Crystal, Space group, Case, Method, Remark, "Distance from the Cd atom to its nearest neighbour, O (charge +2) [Å]", Displacement of the Cd atom from the lattice site (charge +2) [Å]
Hf1 O4 Zr1, P2_1, "Cd-for-Hf substitution, chemically ordered alloy", DD-RSH-CAM, this charge state isn't settled, 2.16, 0.14